Computed values

At the HSE06 (relaxed in HSE06) + transition-state theory with r2SCAN prefactors level, interstitial H in amorphous In-Y-O with an In/Y atomic ratio of 5/1 (averaged across sites) (remark: a learned potential made the glass; not checked against measurements; only 4 of 12 sites gave a value; a larger cell would probably lower r2SCAN's barrier at some sites) shows a common logarithm of the jump frequency in s⁻¹, lowest-barrier step from H on a metal to a hydroxyl group, charge -1, 100 °C of 0.4, a common logarithm of the jump frequency in s⁻¹, lowest-barrier step from H on a metal to a hydroxyl group, charge -1, 250 °C of 4.1 and a common logarithm of the jump frequency in s⁻¹, lowest-barrier step from H on a metal to a hydroxyl group, charge -1, 400 °C of 6.2. According to HSE06 + transition-state theory with r2SCAN prefactors, interstitial O<sub>2</sub> in amorphous Ga-Zn-O (Ga:Zn = 1:2) (mean of void-adjacent sites) (remark: a learned potential made the glass; not checked against measurements; it may sooner change its charge at most sites; a lower hop is often missed; one hop doesn't show how mobile it is) has a log10 of the lowest-barrier hop's rate per second, charge 0, O<sub>2</sub> moving to another site, at 100 °C of -9.0, a log10 of the lowest-barrier hop's rate per second, charge 0, O<sub>2</sub> moving to another site, at 250 °C of -3.0 and a log10 of the lowest-barrier hop's rate per second, charge 0, O<sub>2</sub> moving to another site, at 400 °C of 0.3. According to DD-PBE0 + transition-state theory with r2SCAN prefactors, vacant O site in amorphous InGaZnO<sub>4</sub> (270 K/ps quench) (averaged across sites) (remark: a learned potential made the glass; not checked against measurements; in r2SCAN it would probably ionise first at most sites; a larger cell would probably lower r2SCAN's barrier at most sites) has an order of magnitude (log10) of the per-second rate of the vacancy's lowest-barrier move at 100 °C, charge state 0 of -8.8, an order of magnitude (log10) of the per-second rate of the vacancy's lowest-barrier move at 250 °C, charge state 0 of -2.3 and an order of magnitude (log10) of the per-second rate of the vacancy's lowest-barrier move at 400 °C, charge state 0 of 1.4. At the r2SCAN + transition-state theory level, interstitial H in amorphous In-Hf-O with an In/Hf atomic ratio of 5/1 (averaged across sites) (remark: a learned potential made the glass; not checked against measurements) shows a log10(rate/s⁻¹) at T = 100 °C, Grotthuss-type proton hop from O to O with the lowest barrier, charge +1 of 4.9, a log10(rate/s⁻¹) at T = 250 °C, Grotthuss-type proton hop from O to O with the lowest barrier, charge +1 of 7.2 and a log10(rate/s⁻¹) at T = 400 °C, Grotthuss-type proton hop from O to O with the lowest barrier, charge +1 of 8.5. According to HSE06 (relaxed in HSE06) + transition-state theory with r2SCAN prefactors, Cl on O's site in amorphous In-Ga-Zn oxide (In:Ga:Zn = 2:3:1) (mean over sites) (remark: a learned potential made the glass; not checked against measurements; a lower hop is often missed; one hop doesn't show how mobile it is) has a log10(rate/s⁻¹) of the lowest-barrier Cl hop to a new site, q = +1, T = 100 °C of -3.7, a log10(rate/s⁻¹) of the lowest-barrier Cl hop to a new site, q = +1, T = 250 °C of 1.2 and a log10(rate/s⁻¹) of the lowest-barrier Cl hop to a new site, q = +1, T = 400 °C of 3.9. According to HSE06 (relaxed in HSE06) + transition-state theory with r2SCAN prefactors, interstitial H in amorphous In-Si-O with an In/Si atomic ratio of 14/1 (averaged across sites) (remark: a learned potential made the glass; not checked against measurements; in r2SCAN it would probably ionise first at some sites) has a log10 rate constant (s⁻¹) at 100 °C for M–H → M′–H transfer over the lowest barrier, q = -1 of 2.2, a log10 rate constant (s⁻¹) at 250 °C for M–H → M′–H transfer over the lowest barrier, q = -1 of 5.4 and a log10 rate constant (s⁻¹) at 400 °C for M–H → M′–H transfer over the lowest barrier, q = -1 of 7.1.